ThCr2Si2-type PrCo2Si2 in I4/mmm, no. 139
functional: r2SCAN
minimum Co–Si interatomic distance: 2.28 angstrom
minimum Pr–Si interatomic distance: 3.13 angstrom

Ca2In3Ge2 in Cmmm, no. 65
functional: r2SCAN
shortest Ge–Ge bond length: 2.51 angstrom
minimum In–Ge interatomic distance: 2.83 angstrom
shortest In–In bond length: 2.98 angstrom
minimum Ca–Ge interatomic distance: 3.08 angstrom

Sc3Hf3FeBi2 in P-62m, no. 189
functional: r2SCAN
minimum Hf–Fe interatomic distance: 2.63 angstrom
minimum Sc–Fe interatomic distance: 3.00 angstrom
minimum Hf–Bi interatomic distance: 3.08 angstrom

RbGdSe4 in P4/nbm, no. 125
functional: r2SCAN+rVV10
shortest Se–Se bond length: 2.40 angstrom
minimum Gd–Se interatomic distance: 3.00 angstrom
minimum Rb–Se interatomic distance: 3.52 angstrom

CsRbBeBr4 in P21/m, no. 11
functional: r2SCAN+rVV10
minimum Be–Br interatomic distance: 2.18 angstrom
minimum Rb–Br interatomic distance: 3.36 angstrom
minimum Cs–Br interatomic distance: 3.66 angstrom

C18H17BrO4 in P-1, no. 2
functional: r2SCAN+rVV10
minimum C–H interatomic distance: 1.08 angstrom
minimum C–O interatomic distance: 1.24 angstrom
shortest C–C bond length: 1.36 angstrom
minimum C–Br interatomic distance: 1.90 angstrom

EuCuO2 in R-3m, no. 166
functional: r2SCAN+U
minimum Cu–O interatomic distance: 1.81 angstrom
minimum Eu–O interatomic distance: 2.34 angstrom

BaCaGeSe4 in P21/m
functional: r2SCAN+rVV10
minimum Ge–Se interatomic distance: 2.32 angstrom
minimum Ca–Se interatomic distance: 2.96 angstrom
minimum Ba–Se interatomic distance: 3.18 angstrom

Fe9Ti3O16 in P-1, no. 2
functional: r2SCAN+U
minimum Ti–O interatomic distance: 1.83 angstrom
minimum Fe–O interatomic distance: 1.88 angstrom

CsTl2ZnBr5 in I4/mcm, no. 140
functional: r2SCAN+rVV10
minimum Zn–Br interatomic distance: 2.41 angstrom
minimum Tl–Br interatomic distance: 3.30 angstrom
minimum Cs–Br interatomic distance: 3.70 angstrom

ordered Rb0.5Li0.5TbS2 in Cmcm, no. 63
functional: r2SCAN
minimum Li–S interatomic distance: 2.36 angstrom
minimum Tb–S interatomic distance: 2.73 angstrom
minimum Rb–S interatomic distance: 3.26 angstrom

WFe2Ir in I-4m2
functional: r2SCAN
minimum Fe–Ir interatomic distance: 2.63 angstrom
minimum W–Fe interatomic distance: 2.63 angstrom

ScMg7 in I4/mmm, no. 139
functional: r2SCAN
shortest Mg–Mg bond length: 3.11 angstrom
minimum Sc–Mg interatomic distance: 3.19 angstrom

Ba3AgSb2O9 in P-3m1, no. 164
functional: r2SCAN
minimum Sb–O interatomic distance: 1.95 angstrom
minimum Ag–O interatomic distance: 2.23 angstrom
minimum Ba–O interatomic distance: 2.89 angstrom

PbSiTe3 in C2/m, no. 12
functional: r2SCAN+rVV10
minimum Si–Te interatomic distance: 2.46 angstrom
minimum Pb–Te interatomic distance: 3.07 angstrom

V2O3 in Pbca
functional: r2SCAN+U
minimum V–O interatomic distance: 1.95 angstrom

Li2GeBr4 in Fdd2, no. 43
functional: r2SCAN+rVV10
minimum Li–Br interatomic distance: 2.59 angstrom
minimum Ge–Br interatomic distance: 2.67 angstrom

Yb2GeS4 in P21/m, no. 11
functional: r2SCAN
minimum Ge–S interatomic distance: 2.21 angstrom
minimum Yb–S interatomic distance: 2.78 angstrom

Hf3RuIr2 in Cmmm, no. 65
functional: r2SCAN
minimum Hf–Ru interatomic distance: 2.80 angstrom
minimum Hf–Ir interatomic distance: 2.81 angstrom

Tl2HgO2 in P21/c
functional: r2SCAN+rVV10
minimum Hg–O interatomic distance: 1.99 angstrom
minimum Tl–O interatomic distance: 2.44 angstrom

KSnVTe4 in Pm, no. 6
functional: r2SCAN+rVV10
minimum V–Te interatomic distance: 2.76 angstrom
minimum Sn–Te interatomic distance: 2.93 angstrom
minimum K–Te interatomic distance: 3.48 angstrom

Pd2Cu5Au5 in C2/m, no. 12
functional: r2SCAN
shortest Cu–Cu bond length: 2.55 angstrom
minimum Pd–Cu interatomic distance: 2.55 angstrom
minimum Cu–Au interatomic distance: 2.63 angstrom

SrLa(AsO4)2 in I-4
functional: r2SCAN
minimum As–O interatomic distance: 1.69 angstrom
minimum La–O interatomic distance: 2.52 angstrom
minimum Sr–O interatomic distance: 2.57 angstrom

La10Ga3Ge3 in P-62m
functional: r2SCAN
minimum La–Ge interatomic distance: 3.09 angstrom
minimum La–Ga interatomic distance: 3.16 angstrom